Simulation summary

Calculations on a neutral Zr vacancy in HfZr2Ti2N5 (space group Immm, #71) (50-atom host supercell) with r2SCAN+rVV10 yield an electronic density of states near the Fermi level (within about 0.4 eV) of 0.357 states/eV per atom.

With rev-vdW-DF2, we obtain for a sheet of Hf3TaSe4Te4 (space group Cm) (2 layers) a workfunction of 4.93 eV.

In experiments on TiN (Fm-3m), the bulk modulus is 292 GPa. With vdW-DF-cx, we obtain for rock-salt TiN (space group Fm-3m, #225) a bulk modulus B0 of 296 GPa.

Calculations on Co on the In site (3-fold site) in In3Se4 (space group R-3m, #166) (1 out of 12) with DFT (LDA) yield an electronic density of states near the Fermi level (within about 0.4 eV) of 0.300 states/eV per atom, a spin polarisation near the Fermi level of -33.76 %, a total spin moment ms of the cell of 2.562 μ_B and a largest single-site spin moment (m_max) of 2.062 μ_B.

Calculations on the Hf3Ti2C2N3(010) surface (space group Imm2, #44) (6.7 Å slab) with DFT (LDA) yield a workfunction of 3.09 eV.

With DFT (r2SCAN), we obtain for neutral Ar in an interstitial position in ScZr4Se8 (space group R-3m, #166) (26-atom host supercell) a greatest distance moved by any host atom of 0.323 Å.

Calculations on a neutral Se vacancy (site 4 of 5) in TaSn2SSe5 (space group P3m1) (36-atom cell, from the pure elements) with r2SCAN+D3(BJ) yield a defect formation energy of 1.64 eV.

With r2SCAN+rVV10, we obtain for Fe substituting for Ru in Ru2Co3Cu5 (space group P-6m2) (16.7% Fe) an electronic density of states near the Fermi level (within about 0.4 eV) of 0.688 states/eV per atom, a spin polarisation near the Fermi level of -16.63 %, a total spin moment ms of the cell of 17.77 μ_B and a largest single-site spin moment (m_max) of 2.843 μ_B.

With DFT (r2SCAN), we obtain for Ru on the Al site in cubic double perovskite Sr2AlNbO6 (1 out of 4) a lattice parameter along the a axis of 7.834 Å, an average nearest-neighbor distance at the 6-coordinate dopant site of 1.977 Å and a ΔV_atom/V_atom of 1.809 %.

With DFT (LDA), we obtain for P on the O site in Ba2PtInO6 (space group Fm-3m, #225) (1 out of 24) (remark: doubtful: it includes the strain energy of another functional's geometry) a substitution energy of 5.45 eV.

Calculations on the Co4Ni5(001) surface (space group I4/mmm, #139) (6.9 Å slab) with hybrid DFT (HSE06) yield a calculated Eg of 0.00 eV.

With HSE06+D3, we obtain for HfZrSe6 (space group P-1, #2) a calculated Eg of 1.14 eV.

Calculations on the Ca2Pd2Ga(100) surface (space group C2/c, #15) (4.8 Å slab) with hybrid DFT (HSE06) (remark: doubtful) yield an electronic density of states near the Fermi level (within about 0.2 eV) of 0.495 states/eV per atom.

Calculations on La on the Y site (4-fold site) in Y3Si2 (space group P4/mbm, #127) (1 out of 18) with DFT (r2SCAN) yield an electronic density of states near the Fermi level (within about 0.4 eV) of 0.770 states/eV per atom.

With DFT (r2SCAN), we obtain for the Ni2AgCuAl6(11-20) surface (space group P3m1, #156) (6.2 Å slab) a workfunction of 4.62 eV.

Calculations on the Sc4GaN5(010) surface (space group Immm, #71) (4.5 Å slab) with SCAN+rVV10 (remark: doubtful: it includes the strain energy of another functional's geometry) yield a specific surface energy of 1.34 J m-2.

Calculations on Pt substituting for Ir (site 1 of 2) in Ti2MnIr2NiAl2 (space group P-4m2) (1 in 8) with DFT (r2SCAN) yield a lattice parameter along the a axis of 4.208 Å, a unit-cell edge length c of 6.057 Å, an average nearest-neighbor distance at the 8-coordinate dopant site of 2.600 Å and a ΔV_atom/V_atom of 0.289 %.

With OFR2, we obtain for Cu2InGaSe4 (space group I-4, #82) a mixing energy relative to CuInSe2 and CuGaSe2 in the I-42m structure of -4.385 meV per atom.

Calculations on neutral H in an interstitial position in Ti2Fe3Sb2 (space group R3m, #160) (28-atom cell, μi = μi(pure element)) with rMS-RPBEl (remark: doubtful: it includes the strain energy of another functional's geometry) yield a defect formation energy of 0.99 eV.

With DFT (r2SCAN), we obtain for the CoPdNi5(11-20) surface (space group R3m, #160) (3.8 Å slab) an electronic density of states near the Fermi level (within about 0.2 eV) of 0.950 states/eV per atom, a spin polarisation near the Fermi level of -67.69 % and a largest single-site spin moment (m_max) of 2.155 μ_B.

Calculations on SrMg6AlIn (space group P4mm) with WC yield a heat of formation of -0.12 eV atom⁻¹.

Calculations on a neutral In vacancy (10-fold site) in Au3In4 (space group C2/m, #12) (28-atom host supercell) with hybrid DFT (HSE06) yield an electronic density of states near the Fermi level (within about 0.4 eV) of 0.323 states/eV per atom.

With DFT (r2SCAN), we obtain for a neutral Te vacancy (next to 1 Mo and 2 Ta) in TaMo3Se6Te2 (space group Cm) (24-atom cell, from the pure elements) (remark: doubtful: it includes the strain energy of another functional's geometry) a defect formation energy of 1.78 eV.

Calculations on ScHfPt4In2 (space group P-6m2) with DFT (r2SCAN) yield an electronic density of states near the Fermi level (within about 0.4 eV) of 0.487 states/eV per atom.